{"compound": "Cl occupying the oxygen site in amorphous 3:2:1 In-Ga-Zn oxide", "system": "fourfold O site in the pristine host, with Ga at 1.97 Å and In at 2.12, 2.19 and 2.22 Å", "method": "HSE06 (relaxed in HSE06)", "remark": "a learned potential made the glass; not checked against measurements; one site in one model", "Fermi level, counted upwards from the conduction band minimum, at which the ion takes two electrons and parts into a neutral O vacancy and a distant ion (charge +1) [eV]": 0.19}